cubic SrAlF₆ (Fm3̄m) was studied in r2SCAN meta-GGA, where its ħω_p (intraband, unscreened) equals 0.90 eV, its position of the lowest plasmon resonance equals 1.15 eV, its interband absorption onset energy equals 0.40 eV, its width of the transparency window above the plasmon equals 1.55 eV, its solar absorptivity of the opaque material equals 85 % and its visible light transmittance of a 10 nm film equals 99 %.

Within r2SCAN+rVV10, triclinic CsBi₂Br₇ (P1̄) is found to have a stiffness coefficient c45 of 0.3 GPa, a stiffness coefficient c46 of -0.7 GPa and a stiffness coefficient c56 of 1.0 GPa.

tetragonal Ba₂Cu₄GaGe₃ (P4̄m2) was studied in r2SCAN meta-GGA, where its unsigned quadrupole coupling constant (QCC) of Ga equals 24.4 MHz and its highest pure quadrupole resonance frequency of gallium equals 12.2 MHz.

Within r2SCAN+rVV10, tetragonal Rb₄Cu₃Cl₁₀ (I4/mmm) is found to have a mean atomic volume of 24 Å^3/atom.

Within r2SCAN meta-GGA, Ba2W2N5 (C2/m) is found to have a CIE 1976 lightness of 58, an a* of 2, a b* coordinate in CIELAB colour space of -1 and a C*ab of 3.

rhombohedral BaNi₂Cu (R3̄m) was studied in r2SCAN meta-GGA, where its shear modulus G equals 28.3 GPa, its E equals 75.3 GPa, its ν equals 0.33, its density equals 6.68 g/cc, its modulus of hydrostatic compression equals 70.5 GPa and its elastic anisotropy (universal index) equals 6.4.

Within r2SCAN+U, monoclinic MnV₃(PO₄)₄ (Pm) is found to have a conduction-band density-of-states effective mass of 4.7 m_0, an effective density of states for electrons at room temperature of 2.6e+20 per cm³, an E(next same-spin CB) − E(lowest CB) of 0.43 eV, an exchange splitting between the conduction band minima of the two spin channels of 1.51 eV, a hole mass of 5.1 m_0 and a hole density-of-states effective mass of 4.2 m_0.

orthorhombic Li₃CaCuN₂ (Imma) was studied in r2SCAN meta-GGA, where its mean net atomic charge of Li from Bader analysis equals 0.85 e, its mean net atomic charge of Ca from Bader analysis equals 1.41 e, its mean net atomic charge of Cu from Bader analysis equals 0.18 e and its mean net atomic charge of N from Bader analysis equals -2.07 e.